Calculated properties

PBE gives PrBe2Si2 (I4/mmm, No. 139) a formation energy of -0.32 eV/atom. PBE gives Rb4EuSi2Te6 (R3, No. 146) a formation energy of -0.86 eV/atom. r2SCAN gives Tl2WCl6 (I4/mmm) a formation energy of -1.17 eV/atom. r2SCAN gives Li2ZnPb (Fm-3m, No. 225) a formation energy of -0.22 eV/atom. r²SCAN+U gives K2CoI3Br (P21, No. 4) a formation energy of -1.19 eV/atom. r2SCAN predicts that CdPo (F-43m) has a formation energy of -0.37 eV/atom. r2SCAN gives PdRhO4 (P2/m, No. 10) a formation energy of -0.69 eV/atom. r2SCAN gives Tl8Bi2O7 (P2, No. 3) (without spin polarization) a formation energy of -0.80 eV/atom. r2SCAN gives NdZrAs (P4/nmm, No. 129) a formation energy of -1.14 eV/atom. r2SCAN gives Ga3MoO6 (R-3, No. 148) a formation energy of -1.99 eV/atom. r²SCAN+rVV10 gives BaGeCl6 (P63/m, No. 176) a formation energy of -1.69 eV/atom. vdW-DF3-opt2 predicts that BiCdO2Br (P21/m, No. 11) has a formation energy of -1.22 eV/atom. r2SCAN gives CsPbO(CO3) (P-6, No. 174) a formation energy of -1.47 eV/atom. r2SCAN gives MgPd4Be3 (P4/mmm, No. 123) a formation energy of -0.61 eV/atom. r2SCAN gives MnCrN2 (I-42d, No. 122) a formation energy of -0.61 eV/atom. r²SCAN+rVV10 gives PbYCl5 (C2, No. 5) a formation energy of -2.15 eV/atom.